DFT-PBEsol predicts that P on the O site (P_O) (next to 2 Nb) in ZrNbO4 in P-4m2 (1 in 16) has a N(E) within ~0.4 eV of EF of 0.284 states/eV per atom. DFT-PBEsol gives MgCd2Zn3O6 in R3 a volume of 13.1 Å^3/atom. DFT-r2SCAN gives a neutral vacant Cd site (Va_Cd) (site 1 of 2) in ordered Mg0.4Cd0.4Zn0.2Te in Cm (30-atom cell, from the pure elements) a formation energy E_f of 3.16 eV. DFT-PBE gives a neutral Mg-on-Sn antisite (Mg_Sn) in MgCu2SnTe4 in I-4 (32-atom cell, from the pure elements) a formation energy E_f of -0.62 eV. DFT-PBE gives a (111) film of NiCu2 (about 13 Å thick, with Ta for the outermost Cu) an average distance from each atom to its closest neighbor of 2.376 Å, an out-of-plane distance between the outermost atoms of 11.32 Å and a nearest-neighbor distance between a substituted site and the rest of the film of 2.384 Å. DFT-r2SCAN predicts that a neutral interstitial H atom (H_i) in ordered Ge0.5Si2.5N4 in R-3m (28-atom cell, from the pure elements) (remark: doubtful: it includes the strain energy of another functional's geometry) has a formation energy E_f of 3.65 eV. DFT-PBE predicts that Cd4TeSe3 in P-43m has a mixing energy relative to CdTe and CdSe in the F-43m structure of 10.49 meV per atom. revTPSS predicts that P on the N site (P_N) (next to 6 Nb) in ordered Ta0.25Nb0.75N in Cm (1 in 12) (remark: doubtful: it includes the strain energy of another functional's geometry) has an energy of substitution of 2.52 eV. non-SCC DFTB+LJ (tight binding) gives a sheet of 3R-MoS2 in R3m (5 layers) a mh* (harmonic average over directions) of 0.574 m_0. DFT-PBE predicts that vanadium on the Ti site (site 1 of 3) in SrPb2Ti3O9 in P4mm (16.7% V) (remark: doubtful: the moment doesn't fit the electron count, so bands are partly filled on this k-mesh) has a net magnetic moment of the simulation cell (spin only) of 0.837 Bohr magnetons and a maximum site-projected spin moment of 0.721 Bohr magnetons. DFT (LDA) gives a sheet of PbSnS3 (remark: doubtful) an E_vac − E_VBM of 6.24 eV. DFT-r2SCAN predicts that As substituting for C (3-fold site) in TiAl3C3 in P63/mmc (1 in 18) (remark: doubtful: it includes the strain energy of another functional's geometry) has an energy of substitution of 0.93 eV. SevenNet-l3i5 (machine-learned potential) predicts that a neutral Bi-on-Te antisite (Bi_Te) (next to 3 Mn) in a sheet of MnBi2Te4 (under +0.8% of biaxial strain in its plane, 28-atom cell, from the pure elements) has a formation energy E_f of 0.94 eV. DFT-HSE06 predicts that a (110) slab of chalcopyrite AgAlS2 (4.0 Å film) has an E_vac − E_VBM of 7.01 eV. DFT-r2SCAN predicts that a (010) slab of marcasite-type FeSe2 in Pnnm (11.6 Å film) (remark: doubtful) has a surface formation energy of 1.11 J/m². PBE0@PBE gives Bi3SbTe6 in Cm a calculated smallest valence-to-conduction band gap at the same k-point of 1.200 eV. HSE06@PBE predicts that a (100) slab of SrZnNF in P4/nmm (7.3 Å film) has a calculated smallest valence-to-conduction band gap at the same k-point of 2.103 eV. WC gives CuZn in R-3m (remark: doubtful: it includes the strain energy of another functional's geometry) a formation energy of -0.07 eV/atom. When CuZn (Pm-3m) is measured, the formation enthalpy is -23 kJ/mol. DFT (LDA) gives a neutral O interstitial in Ge5SiN8 in I-4 (28-atom cell, from the pure elements) (remark: doubtful: it includes the strain energy of another functional's geometry) a formation energy E_f of 0.43 eV. DFT-PBEsol gives a (11-20) slab of NaYF4 in R-3m (7.9 Å film) a calculated smallest valence-to-conduction band gap at the same k-point of 6.149 eV. DFT-PBE predicts that a (11-20) slab of ordered Cd0.5Hg0.5Te in P3m1 (9.4 Å film) has a surface formation energy of 0.13 J/m². DFT-PBEsol predicts that a neutral vacant Ir site (Va_Ir) in WIrO6 in P4/mmm (32-atom cell) has a N(E) within ~0.4 eV of EF of 0.605 states/eV per atom. HSE06@PBE gives a (001) film of SrTe (about 13 Å thick) a calculated smallest valence-to-conduction band gap at the same k-point of 2.680 eV. DFT-PBE predicts that a (001) slab of reidite (ZrSiO4) (10.5 Å film) has a CBM depth below vacuum of 3.22 eV. DFT-PBE gives a (111) slab of Tl2WCl6 in Fm-3m (5.8 Å film) a N(E) within ~0.2 eV of EF of 1.289 states/eV per atom. DFT-PBEsol predicts that BaSrZrSnO6 in I4/mmm has a volume of 14.0 Å^3/atom. Vashishta (force field) predicts that a (100) slab of low cristobalite (SiO2) (7.6 Å film) has a surface formation energy of 0.71 J/m². Measurements on SiO2 (phase not stated) find a mean surface energy of 0.287 J/m². DFT-r2SCAN predicts that a neutral Ti vacancy in HfZr2TiN4 in R3m (32-atom cell) has a N(E) within ~0.4 eV of EF of 0.284 states/eV per atom. DFT-PBE predicts that a neutral Zn-on-Zr antisite (Zn_Zr) in Zr3Cu2Zn in Fd-3m (24-atom cell, from the pure elements) (remark: doubtful: it includes the strain energy of another functional's geometry) has a formation energy E_f of -0.13 eV. DFT-PBEsol gives a (100) slab of YMnSi in P4/nmm (5.8 Å film) an average distance from each atom to its closest neighbor of 2.524 Å, a separation of the film's two opposite outermost atomic planes of 3.981 Å and a smallest interatomic separation of 2.352 Å. r2SCAN+rVV10 gives a neutral Se-on-Ge antisite (Se_Ge) (site 3 of 4) in ordered Sn0.2Ge0.8Se0.2Te0.8 in Cm (30-atom cell) a mean outward displacement of first-shell atoms from the defect site of 0.196 Å and a maximum host-atom displacement of 0.271 Å. rev-vdW-DF2 predicts that IrPtSi2 in Pmn21 has a formation energy of -0.64 eV/atom.